DFT results

An O atom (bonded to 1 In, 1 Ga and 2 Zn; 2.79 Å from the defect) at interstitial H (charge +1; as a hydroxyl; nearest metals Zn at 2.3 Å, In at 2.5 Å, Zn at 2.8 Å, In at 2.9 Å and Zn at 3.1 Å) in melt-quenched amorphous InGaZnO4 (quench rate 270 K/ps) was studied in HSE06 on r2SCAN geometries (remark: such values missed their lab check; a learned potential made the glass), where its quadrupole coupling C_Q of ¹⁷O equals 2.48 MHz.